## monoclinic ordered Ge1.5Si1.5N4 (space group Pm), neutral nitrogen vacancy defect (site 7 of 8), periodic cell with 28 atoms
PBEsol results
mean outward NN displacement Δr around the defect: -0.138 Å
max. displacement of host atoms: 0.192 Å

## trigonal In5AlAs6 (space group P3m1), cadmium substituting for indium (site 1 of 5), 1 out of 15
LDA results
unit cell dimension a: 4.204 Å
cell length c: 20.59 Å
avg. dopant–NN distance (4 neighbors): 2.567 Å
relative change in volume per atom: -0.427 %

## MoSi7C8 (space group R3m)
PET-OMAD-S (machine-learned potential) results
C44: 109.5 GPa
Poisson's ratio from the Hill-averaged bulk and shear moduli: 0.231

## trigonal TiSn2S3Se3 (space group P3m1), bismuth substituting for tin (site 2 of 2), 1 out of 8
PBEsol results
remark: doubtful
total magnetic moment per cell: 0.023 Bohr magnetons
largest local magnetic moment (spin contribution): 0.002 Bohr magnetons

## hexagonal BiTaN2S (space group P-6m2), neutral sulfur vacancy defect (6-fold site), periodic cell with 30 atoms
r2SCAN results
D(E) averaged from about 0.4 eV below to about 0.4 eV above EF: 0.189 states/eV per atom

## monoclinic PdTiMoS6 (space group Cm), nanosheet, 2L
optB88-vdW results
remark: doubtful
work function: 5.68 eV

## triclinic CoRh3Ag2Cu2 (space group P1)
LDA results
remark: doubtful: it includes the strain energy of another functional's geometry
mixing energy relative to Co2AgCu and Rh2AgCu in the Cm structure: -0.859 meV per atom

## monoclinic ordered Ta0.5Nb0.5WSe0.5S3.5 (space group Pm)
r²SCAN+D3(BJ) results
average distance from Se to its 3 nearest neighbors: 2.539 Å
average distance from S to its 3 nearest neighbors: 2.439 Å

## orthorhombic SiTeS (space group I212121)
mBJ results
conduction-band effective mass: 0.55 m₀

## rhombohedral BiSbSeTe2 (space group R3m)
PBE+D3(BJ) results
wavenumber of the lowest-lying optical phonon at the Brillouin zone centre (negative if imaginary): 47.76 cm-1

## Al4C2Si, (11-20) thin film, ≈7-Å-thick layer, indices in the ordered crystal's lattice basis
r2SCAN results
electron affinity (EA): 3.73 eV

## tetragonal ordered Hf0.5Zr0.5GeS (space group P4mm), neutral hafnium vacancy defect, periodic cell with 24 atoms
TPSS results
D(E) averaged from about 0.4 eV below to about 0.4 eV above EF: 0.213 states/eV per atom

## Ti12Al3InN4 (space group Im-3m)
PBE results
remark: doubtful: the cell and its end members may not have kept one structure
mixing energy relative to Ti3AlN and Ti3InN in the Pm-3m structure: 1.006 meV per atom

## SnGe9 (space group R3m), neutral Ge vacancy (site 7 of 9), 30-atom cell
PBEsol results
D(E) averaged from about 0.4 eV below to about 0.4 eV above EF: 0.236 states/eV per atom

## orthorhombic ordered In0.5Ga0.5As0.5P0.5 (space group Pmc21)
PET-OMat-S (machine-learned potential) results
mixing energy relative to InGaP2 and InGaAs2 in the Pmc21 structure: -4.044 meV per atom

## rhombohedral ordered GaSe0.5S0.5 (space group R3m), nanosheet, 1-layer slab
r²SCAN+D3(BJ) results
remark: doubtful
ionization potential: 6.20 eV

## R-phase BFO, tin substituting for bismuth, 1 out of 6
revPBE results
calculated max. energy gap near EF: 0.705 eV
calculated HOMO-LUMO gap: 0.000 eV

## rhombohedral ordered Ge0.875Si0.125 (space group R3), boron substituting for silicon, 1 out of 4
PBE results
D(E) averaged from about 0.4 eV below to about 0.4 eV above EF: 0.154 states/eV per atom

## orthorhombic TiVW2N2(100) surface (space group Imm2), 6.3 Å slab
PBE results
γ_surf: 1.93 J m⁻²

## zincblende Si0.5Ge0.5
AM05 results
V/N: 21.7 A^3/atom

## LiGaO2 (space group P41212), (001) surface, 8.0 Å film
LDA results
ionization potential: 6.64 eV

## tetragonal LaC2 (space group I4/mmm), neutral La vacancy, 24-atom cell, C-rich
WC results
remark: doubtful: it includes the strain energy of another functional's geometry
ΔEf: 5.55 eV

## orthorhombic PtNiSi2(010) surface (space group Pmc21), 11.6 Å slab
r2SCAN results
D(E) averaged from about 0.2 eV below to about 0.2 eV above EF: 0.481 states/eV per atom

## ordered Al0.5Ga0.5Te0.5Se0.25S0.25, nanosheet
HSE06+D3(BJ) results
remark: doubtful
electron affinity (EA): 3.67 eV

## Pd2Ni3, (100) thin film, ~7 Å thick ({211} of the parent cubic lattice), outermost Pd replaced by Au
PW91 results
magnetic moment per atom: 0.45 μ_B/atom

## hexagonal cesium magnesium trichloride (CsMgCl3) (space group P63/mmc), sulfur substituting for chlorine, 1 out of 18
TPSS results
total magnetic moment per cell: 1 Bohr magnetons
largest local magnetic moment (spin contribution): 0.501 Bohr magnetons

## trigonal MgCd2Zn3O6 (space group P3m1), neutral cadmium vacancy defect (site 2 of 2), periodic cell with 36 atoms
PW91 results
remark: doubtful: the moment doesn't fit the electron count, so bands are partly filled on this k-mesh
total magnetic moment per cell: 1.764 Bohr magnetons
largest local magnetic moment (spin contribution): 0.276 Bohr magnetons

## Ca2Si2As3Br3 (space group Cm), (010) surface, 6.2 Å film
PBEsol results
γ_surf: 0.04 J m⁻²

## GeSi7 (space group R3m)
HSE06 results
calculated max. energy gap near EF: 1.146 eV
calculated HOMO-LUMO gap: 1.146 eV

## trigonal Cd2HgS2Se (space group P3m1), neutral antisite cadmium on the mercury sublattice, pure-element reservoirs, 24-atom supercell
PBE results
ΔEf: -0.94 eV

## trigonal TiCr3Fe4S8 (space group P-3m1)
SevenNet-l3i5 (machine-learned potential) results
remark: not the ground state; doubtful: it relaxed to a cell whose proportions differ from the given one's by over 8%
incompressibility: 136 GPa

## cubic diamond (carbon), (111) surface, H-terminated 8.2 Å slab
r2SCAN results
calculated band gap: 3.25 eV
observed: bulk C (diamond, Fd-3m): band gap 5.45 eV (298 K)